Simulation summary

When CsPbI3 (P4/mbm) is calculated with B3LYP, the calculated VBM–CBM gap is 2.5 eV.
We ran DFT-PBE on orthorhombic HfO₄Sn (Cmmm) and found that its calculated VBM–CBM gap is 2.4 eV.
We ran DFT-PBEsol on orthorhombic FeKO₆Zr₂ (Amm2) (remark: not the ground state) and found that its calculated VBM–CBM gap is 0.6 eV.
When an ultrathin sheet of BrSbSe₂Sr is calculated with hybrid DFT (HSE06), the calculated VBM–CBM gap is 0.0 eV.
Experimentally, NaO3Ta (perovskite, Pnma) has a band gap of 4.0 eV (approximate). We ran DFT-PBE on rhombohedral NaO₃Ta (R3̄) and found that its calculated VBM–CBM gap is 4.6 eV.
When monoclinic ordered Zr₀.₂₅Hf₀.₇₅Si (Pm) (+2.4% biaxial strain in the (001) plane) is calculated with WC, the calculated VBM–CBM gap is 0.0 eV.
We ran PBE+D3(BJ) on a sheet of MgI2 (+0.8% uniaxial strain in its plane, at right angles to a shortest lattice vector) and found that its calculated VBM–CBM gap is 3.6 eV.
Experimentally, HfO2 (amorphous) has a band gap of 5.7 eV (electron energy loss spectroscopy). We ran HSE06@PBE on anatase HfO₂ and found that its calculated VBM–CBM gap is 6.3 eV.
When monoclinic ordered MoS₀.₇₅Te₁.₂₅ (Cm) (-3.6% uniaxial strain along [010], other dimensions held) is calculated with r²SCAN+rVV10, the calculated VBM–CBM gap is 0.5 eV.
We ran DFT-PBE on orthorhombic N₅Nb₂Ti₃ (Immm) (-1% biaxial strain in the (001) plane) and found that its calculated VBM–CBM gap is 0.0 eV.
We ran DFT-PBEsol on monoclinic ordered Zr₁.₅Ti₀.₅O₃Se (Pm) and found that its calculated VBM–CBM gap is 1.0 eV.
When monoclinic ordered In₀.₃₇₅Al₀.₆₂₅P (Cm) is calculated with BLYP+D3, the calculated VBM–CBM gap is 1.7 eV.
When PbReSe4 (P3m1) (at 0.5 GPa) is calculated with LDA (VWN), the calculated VBM–CBM gap is 0.0 eV.
We ran PBE0 on triclinic ordered Sn₀.₅Si₀.₂₅Ge₀.₂₅O₂ (P1) and found that its calculated VBM–CBM gap is 5.0 eV.
When rhombohedral Cl₄PbSn (R3̄m) (-1.2% biaxial strain in the (11-20) plane) is calculated with DFT-PBEsol, the calculated VBM–CBM gap is 2.8 eV.
In the lab, SrRuO3 (Pnma) shows a band gap of 0 eV (a metal, no gap). When SrRuO3 (P4/mmm) is calculated with DFT-PBEsol, the calculated VBM–CBM gap is 0.0 eV.
Experimentally, O2Sn (P42/mnm) has a band gap of 3.5 eV (n-type electrode). We ran hybrid DFT (HSE06) on rutile O₂Sn (P4₂/mnm) and found that its calculated VBM–CBM gap is 2.4 eV.
When tetragonal ordered Ge₀.₅Si₂.₅N₄ (I4̄) (+4.5% biaxial strain in the (100) plane) is calculated with HSE06@PBE, the calculated VBM–CBM gap is 4.7 eV.
In experiments on MgO (Fm-3m) at ambient pressure, the band gap is 7.7 eV (direct, optical). We ran PBE0@PBE on h-BN-type MgO (at 12 GPa) and found that its calculated VBM–CBM gap is 6.2 eV.
When orthorhombic Co₃Fe (Cmmm) (+0.75% uniaxial strain along [001]) is calculated with DFT-PBE, the calculated VBM–CBM gap is 0.0 eV.
When cubic AgLiSe (F4̄3m) (on the lattice of LiAgS) is calculated with DFT-PBEsol, the calculated VBM–CBM gap is 0.3 eV.
When rhombohedral AlCd₂NbS₆ (R3) is calculated with HSE06@PBE, the calculated VBM–CBM gap is 2.1 eV.
We ran DFT-PBEsol on HfTiSi2 (P21/m) (+2.4% biaxial strain in the (001) plane, other dimensions held) and found that its calculated VBM–CBM gap is 0.0 eV.
When monoclinic AgAlO₁₂Sb₄ (P2/m) is calculated with DFT-PBEsol, the calculated VBM–CBM gap is 0.0 eV.